Computed values

When the (111) surface of orthorhombic La2CoO4 (Cmce) is calculated with r2SCAN, the γ_surf is 1.00 J/m^2.
When B2 MnZn (gap: HSE06, wavelength: 365, period: 100, width: 30, height: 200) is calculated with r2SCAN, with independent particles, the 365 nm refractive index (RI) of the film is 3.49 and the Im(ñ) of the film at 365 nm is 2.60.
When the Cd2SiO5(010) surface (Imm2) is calculated with r2SCAN, the γ_surf is 0.82 J/m^2.
When BaSr3O4 (Pm-3m) is calculated with r2SCAN, the compression modulus is 88 GPa.
We ran r2SCAN on Th3N4 (R-3m) and found that its compression modulus is 155 GPa.
We ran r2SCAN+rVV10 on the (111) surface of (XeF2)(N2O4) (P-1) and found that its γ_surf is 0.15 J/m^2.
When Zr8C5 (R-3m) is calculated with anisotropic Eliashberg theory in r2SCAN, the anisotropic Migdal–Eliashberg critical temperature Tc (r²SCAN, SOC-corrected where applicable) is 0.0 K.
We ran r2SCAN on Ce2ZnBi4 (P-4m2) and found that its heat of formation is -0.68 eV atom⁻¹.
When Mg2SnSiAs4 (I-4) (temperature: 300) is calculated with Boltzmann equation in the hybrid HSE06, the direction-averaged lattice thermal conductivity κ_lat at room temperature from the HSE06 phonon BTE is 13.99 W/(m K), the smallest eigenvalue of κ_lat (HSE06, phonon BTE, T = 300 K) is 13.90 W/(m K), the ratio of κL along the most conductive direction to that along the least conductive at room temperature (Boltzmann transport, HSE06) is 1.02, the average phonon linewidth as a percentage of frequency at room temperature from a BTE calculation at the HSE06 level is 0.62 % and the κC/(κP + κC) at room temperature (phonon BTE, HSE06) is 0.39 %.
When the Mn3WO6(01-12) surface (R-3) is calculated with r2SCAN+U, the γ_surf is 0.92 J/m^2.
We ran r2SCAN on GaTi3N2 (P63/mmc) and found that its r2SCAN square-wire resistivity ρ (w = 8 nm, T = 300 K, any SOC correction included) is 92.0 micro-ohm cm, its Drude momentum relaxation time of electrons at room temperature in r2SCAN, with any spin-orbit coupling correction included is 8.4 fs, its phonon-limited resistivity at 77 K from the Ziman formula (r2SCAN, including any spin-orbit correction) is 5.25 micro-ohm cm, its r²SCAN intraband plasma frequency with spin-orbit coupling correction, if any is 2.77 eV, its phonon-limited temperature coefficient of resistivity α (300 K) is 0.463 % per K and its ρ_max/ρ_min over directions (r2SCAN, SOC-corrected where applicable) is 1.10.
We ran r2SCAN on the KSr8(100) surface (I4/mmm) and found that its WF is 2.53 eV.